Computed values

Task: estimate the HSE06 result for a (100)-oriented surface of tetragonal ordered AlP0.4Sb0.6 in #119 (film 8.3 angstroms in thickness) (remark: doubtful: it includes the strain energy of another functional's geometry).
Answer: surface energy 0.66 J/m2

Q: What does PBEsol give for a (001)-oriented surface of orthorhombic perovskite SrNbO3 (film 8.5 angstroms in thickness)?
A: The surface energy is 1.40 J/m2.

Task: estimate the HSE06 result for a (11-20)-oriented surface of rhombohedral SrMgZn2 in #166 (film 9.2 angstroms in thickness) (remark: doubtful: it includes the strain energy of another functional's geometry).
Answer: surface energy 0.68 J/m2

Task: estimate the r²SCAN+SOC result for the (100) surface of Ruddlesden-Popper Sr2TiO4 in I4/mmm (5.8 Å film).
Answer: surface energy 1.23 J/m2

Task: estimate the optB88-vdW result for a (100)-oriented surface of monoclinic In2GaAl2As5 in #5 (film 13.9 angstroms in thickness) (remark: doubtful: it includes the strain energy of another functional's geometry).
Answer: surface energy 0.91 J/m2

Task: estimate the MACE-MPA-0 (machine-learned potential) result for the (010) surface of V4Ni2P3 in Amm2 (15.7 Å film).
Answer: surface energy 1.89 J/m2

Task: estimate the HISS result for a (110)-oriented surface of cubic HfIrCoAl in #216 (film 6.5 angstroms in thickness) (remark: doubtful: it includes the strain energy of another functional's geometry).
Answer: surface energy 2.43 J/m2

Q: What does PBEsol give for a (110)-oriented surface of tetragonal Hf2CrIn in #123 (film 11.5 angstroms in thickness)?
A: The surface energy is 1.93 J/m2.

Q: What does r²SCAN+rVV10 give for a (100)-oriented surface of tetragonal Sc2AlSi2 in #127 (film 19.6 angstroms in thickness) (remark: doubtful: it includes the strain energy of another functional's geometry)?
A: The surface energy is 1.72 J/m2.

Task: estimate the MS-B86bl result for the (001) surface of IrNi in I41/amd (9.3 Å film).
Answer: surface energy 3.21 J/m2

Task: estimate the SG4 result for a (100)-oriented surface of orthorhombic AgBiSF2 in #63 (film 7.6 angstroms in thickness) (remark: doubtful: it includes the strain energy of another functional's geometry).
Answer: surface energy 0.23 J/m2

Q: What does PBEsol give for the (11-20) surface of Mg4PtSi2 in R-3m (6.6 Å film)?
A: The surface energy is 0.99 J/m2.

Q: What does optB88-vdW give for a (100)-oriented surface of tetragonal SnHg3S4 in #121 (film 9.0 angstroms in thickness) (remark: doubtful: it includes the strain energy of another functional's geometry)?
A: The surface energy is 0.75 J/m2.

Q: What does vdW-DF3-opt1 give for the (110) surface of BaZn in Pm-3m (5.6 Å film) (remark: doubtful: it includes the strain energy of another functional's geometry)?
A: The surface energy is 0.56 J/m2.

Q: What does PBEsol give for a (001)-oriented surface of orthorhombic Ra2AuO3 in #71 (film 13.4 angstroms in thickness)?
A: The surface energy is 0.48 J/m2.

Q: What does HSE12 give for a (010)-oriented surface of orthorhombic La2AgCu in #31 (film 15.0 angstroms in thickness) (remark: doubtful: it includes the strain energy of another functional's geometry)?
A: The surface energy is 0.95 J/m2.